Simulation summary

When NdPm2SmN4 in P2/m, monoclinic is calculated with r²SCAN, the m_h* along b is 0.47 m_0, the m*_h (∥ [101]) is 0.47 m_0 and the m*_h (∥ [10−1]) is 0.50 m_0.